{"compound": "amorphous In-Zn mixed oxide with a molar In-to-Zn ratio of 2:1", "system": "In atom (bonded to 5 O and 1 H; to 5 O without the defect; 1.92 Å from the defect) at interstitial H (charge -1; as H on metal; nearest metals In at 1.8 Å, In at 1.9 Å, Zn at 2.9 Å, In at 3.0 Å and In at 3.2 Å)", "method": "r2SCAN", "remark": "not checked against measurements; a learned potential made the glass; usually not the lowest form at this charge; without the cell's charged background, about 0.2 eV higher per unit of positive charge; with the core hole its sign may differ", "initial-state indium 1s core-electron binding energy minus its mean value in the film without defects [eV]": -0.02, "initial-state In 1s core-level binding energy shift relative to the same atom in the defect-free structure [eV]": -0.01}
{"compound": "a-In2O3", "system": "In atom (bonded to 6 O; 3.63 Å from the defect) at an O vacancy with one H 2.5 Å away (charge -1; as H on metal; the missing O was bonded to 3 In; the metals nearest to the vacant site are In at 1.7 Å, In at 2.0 Å, In at 2.5 Å, In at 3.3 Å and In at 4.0 Å)", "method": "r2SCAN", "remark": "not checked against measurements; a learned potential made the glass; it may ionize in a larger cell; metals trap two of the electrons, and in HSE06 such forms are almost never as stable as charge +1; without the cell's charged background, about 0.2 eV higher per unit of positive charge; with the core hole its sign may differ", "initial-state indium 1s core-electron binding energy minus its mean value in the film without defects [eV]": -0.33, "initial-state In 1s core-level binding energy shift relative to the same atom in the defect-free structure [eV]": -0.14}
{"compound": "amorphous mixed oxide of indium, gallium and zinc in the atomic proportions 10:1:1", "system": "In atom (neighbours O at 2.15, 2.18, 2.20 and 2.33 Å; H at 1.74 Å; nearest metal Zn at 3.33 Å; 1.74 Å from the defect) at interstitial H (charge -1; as H on metal; nearest metals In at 1.7 Å, Zn at 2.2 Å, Ga at 3.0 Å, In at 3.1 Å and In at 3.5 Å)", "method": "r2SCAN", "remark": "not checked against measurements; a learned potential made the glass; usually not the lowest form at this charge; includes a lasting rearrangement of the glass; without the cell's charged background, about 0.2 eV higher per unit of positive charge; with the core hole its sign may differ", "initial-state indium 1s core-electron binding energy minus its mean value in the film without defects [eV]": 0.47, "initial-state In 1s core-level binding energy shift relative to the same atom in the defect-free structure [eV]": 0.04}
{"compound": "amorphous mixed oxide of indium, gallium and zinc in the atomic proportions 1:4:1", "system": "In atom (bonded to 6 O; 3.40 Å from the defect) at interstitial H (charge +1; as a hydroxyl; nearest metals Ga at 2.4 Å, Zn at 2.5 Å, Ga at 3.1 Å, Ga at 3.2 Å and Ga at 3.3 Å)", "method": "r2SCAN", "remark": "not checked against measurements; a learned potential made the glass; includes a lasting rearrangement of the glass; without the cell's charged background, about 0.2 eV higher per unit of positive charge; with the core hole its sign may differ", "initial-state indium 1s core-electron binding energy minus its mean value in the film without defects [eV]": 0.13, "initial-state In 1s core-level binding energy shift relative to the same atom in the defect-free structure [eV]": 0.18}
{"compound": "amorphous In-Zn mixed oxide with a molar In-to-Zn ratio of 1:1", "system": "In atom (bonded to 6 O; 2.65 Å from the defect) at interstitial H (charge -1; as a hydroxyl; nearest metals In at 2.5 Å, In at 2.7 Å, In at 2.8 Å, In at 2.8 Å and In at 3.1 Å)", "method": "r2SCAN", "remark": "not checked against measurements; a learned potential made the glass; it may ionize in a larger cell; metals trap two of the electrons, and in HSE06 such forms are almost never as stable as charge +1; without the cell's charged background, about 0.2 eV higher per unit of positive charge; with the core hole its sign may differ", "initial-state indium 1s core-electron binding energy minus its mean value in the film without defects [eV]": -0.34, "initial-state In 1s core-level binding energy shift relative to the same atom in the defect-free structure [eV]": -0.11}
{"compound": "amorphous In-Zn mixed oxide with a molar In-to-Zn ratio of 1:2", "system": "In atom (bonded to 6 O; to 5 O without the defect; 3.86 Å from the defect) at interstitial H (charge -1; as a hydroxyl; nearest metals Zn at 2.5 Å, Zn at 2.5 Å, In at 2.7 Å, In at 2.9 Å and Zn at 3.0 Å)", "method": "r2SCAN", "remark": "not checked against measurements; a learned potential made the glass; it may ionize in a larger cell; metals trap two of the electrons, and in HSE06 such forms are almost never as stable as charge +1; includes a lasting rearrangement of the glass; without the cell's charged background, about 0.2 eV higher per unit of positive charge; with the core hole its sign may differ", "initial-state indium 1s core-electron binding energy minus its mean value in the film without defects [eV]": 0.07, "initial-state In 1s core-level binding energy shift relative to the same atom in the defect-free structure [eV]": -0.16}
{"compound": "amorphous In-Ga mixed oxide with a molar In-to-Ga ratio of 1:1", "system": "In atom (bonded to 6 O; 3.88 Å from the defect) at an O vacancy (charge 0; the missing O was bonded to 3 In and 1 Ga; nearest metals In at 1.6 Å, In at 2.0 Å, Ga at 2.4 Å, In at 2.4 Å and In at 3.7 Å)", "method": "r2SCAN", "remark": "not checked against measurements; a learned potential made the glass; with the core hole its sign may differ", "initial-state indium 1s core-electron binding energy minus its mean value in the film without defects [eV]": -0.05, "initial-state In 1s core-level binding energy shift relative to the same atom in the defect-free structure [eV]": -0.03}
{"compound": "amorphous In-Ga mixed oxide with a molar In-to-Ga ratio of 3:1", "system": "In atom (bonded to 6 O; to 5 O without the defect; 3.92 Å from the defect) at an O vacancy holding two H (charge +2; as one H on metal and a hydroxyl; the missing O was bonded to 4 In; nearest metals In at 2.2 Å, In at 2.2 Å, In at 2.2 Å, In at 2.7 Å and In at 3.8 Å)", "method": "r2SCAN", "remark": "not checked against measurements; a learned potential made the glass; without the cell's charged background, about 0.2 eV higher per unit of positive charge; with the core hole its sign may differ", "initial-state indium 1s core-electron binding energy minus its mean value in the film without defects [eV]": 0.26, "initial-state In 1s core-level binding energy shift relative to the same atom in the defect-free structure [eV]": 0.03}